Calculated properties

When an O vacancy near the interface of SiO₂-on-Si(001) (structure model 3) (2.0 Å into the amorphous SiO2 from interface 1, total charge +1, reaction: among the atoms of Si-H-Si, a step that breaks Si-H and forms Si-Si and O-H) is calculated with HSE06 hybrid DFT (remark: one path at one site in one model; a more direct path may be much lower; the products have a lower arrangement; not checked against measurements), the reverse barrier is 1.78 eV.